DFT results

When Pb5CdSe3Te3 (space group P3m1) (-4.5% biaxial strain in the (11-20) plane, other dimensions held) is calculated with DFT (PBEsol), the ⟨σ_∥⟩ (tension positive) is -6.730 GPa.
We ran mBJ on orthorhombic POCl3 (space group Pmn21) (at p = 4.5 GPa) and found that its theoretical band-gap energy is 5.83 eV.
When orthorhombic LuGeSi (space group Cmcm) is calculated with HISS, the electronic DOS in a window of about ±0.2 eV centered on the Fermi energy is 0.300 states/eV per atom.
We ran DFT (LDA) on FePt6Cu (space group P4/mmm) and found that its c13 is 234.6 GPa, its c33 is 373.0 GPa, its c44 is 130.7 GPa, its maximum local spin moment is 3.053 Bohr magnetons, its orbital magnetic moment of the most magnetic element is 0.026 Bohr magnetons and its ν_H is 0.339.
When orthorhombic GaAlNBi (space group Pmn21) (biaxially strained by +3.6% in the (010) plane) is calculated with r²SCAN+D3(BJ) (remark: doubtful), the strain energy is 24.29 meV per atom.
We ran DFT (PBEsol) on 211 MAX phase Ti2AlC (biaxially strained by +4.5% in the (10-10) plane) and found that its electronic DOS in a window of about ±0.2 eV centered on the Fermi energy is 0.365 states/eV per atom, its strain energy is 52.70 meV per atom and its ⟨σ_∥⟩ (tension positive) is 12.62 GPa.
When AgMnF3 (space group Pm-3m) is calculated with DFT (LDA), the lowest optical-branch frequency at the BZ center (negative for an imaginary mode) is 22.78 1/cm.
We ran BEEF-vdW on hexagonal Hf3InN2 (space group P63/mmc) (at p = 16 GPa) and found that its electronic DOS in a window of about ±0.4 eV centered on the Fermi energy is 0.408 states/eV per atom.